Simulation summary

compound & space group & system & method & remark & result \\
\hline
VAu & P4/mmm & - & LDA (VWN) & not the ground state; doubtful & density of states within about 0.2 eV of the Fermi energy 1.298 states/eV per atom; average Fermi velocity 3.435 10⁵ m/s \\
Ag$_4$HgGe$_2$S$_7$ & Cc & - & DFT (LDA) & doubtful: it includes the strain energy of another functional's geometry & heat of formation -0.3 eV/atom \\
Ne & Im-3m & - & GLLB-SC & doubtful & harmonic mean of the directional hole effective masses 7.968 m₀ \\
K$_2$CrAs$_2$O$_8$ & Pba2 & - & PBE+U & - & magnetic moment 0.2 μB per atom \\
CsNaBr$_2$ & P4/nmm & lattice parameters set to CsAgBr$_2$ values & DFT-PBEsol & - & calculated min. direct gap 4.267 eV \\
Os$_2$Ir & C2/m & - & PET-OMat-S (machine-learned potential) & - & volume per atom 14 Å³/atom \\
CdI2-type HfS$_2$ & - & - & r2SCAN+D3(BJ) & - & volume per atom 22 Å³/atom \\
In5AlAs4Sb2 & Pmm2 & on the lattice of In5AlP4Sb2 & DFT-HSE06 & - & calculated bandgap 0.8 eV \\
Lu$_2$OS$_2$ & P2$_1$/c & - & DFT-PBEsol & - & volume per atom 18 Å³/atom \\
Ga2BN3 & Imm2 & at 10 GPa & revTPSS & - & electron effective mass m* 0.28 m₀ \\
Li$_2$AuSb & F-43m & - & DFT (LDA) & - & density of states within about 0.2 eV of the Fermi energy 0.087 states/eV per atom \\
Ba$_2$PtNiO$_6$ & Fm-3m & - & PBEsol+SOC & - & density of states within about 0.2 eV of the Fermi energy 0.789 states/eV per atom; largest local magnetic moment (spin contribution) 1.575 Bohr magnetons; maximum on-site orbital magnetic moment (absolute value) 0.151 Bohr magnetons \\